## anatase O2Ti, Ga-on-Ti substitution (GaTi)
DFT-r2SCAN results
remark: this charge state isn't settled
nearest-neighbour distance dNN of Ga (neighbour: O), charge +3: 1.83 Å
displacement of Ga from the lattice site in charge state +3: 0.26 Å
nearest-neighbour distance dNN of Ga (neighbour: O), charge +2: 1.80 Å
displacement of Ga from the lattice site in charge state +2: 0.55 Å
nearest-neighbour distance dNN of Ga (neighbour: O), charge -1: 1.94 Å
displacement of Ga from the lattice site in charge state -1: 0.00 Å

## HfSiO4 in I41/amd, Ga on Hf's site
DD-RSH-CAM results
nearest-neighbour distance dNN of Ga (neighbour: O), charge +1: 1.93 Å
displacement of Ga from the lattice site in charge state +1: 0.43 Å
nearest-neighbour distance dNN of Ga (neighbour: O), charge -1: 2.05 Å
displacement of Ga from the lattice site in charge state -1: 0.01 Å
nearest-neighbour distance dNN of Ga (neighbour: O), charge -3: 2.32 Å
displacement of Ga from the lattice site in charge state -3: 0.00 Å